Computed values

cubic lead zirconate (space group Pm-3m), initial space group: Pm-3m; MACE-MPA-0 (machine-learned potential); E_f -2.5 eV atom⁻¹
SnSiO4 (space group I41md); DFT (PBEsol); static dielectric constant 47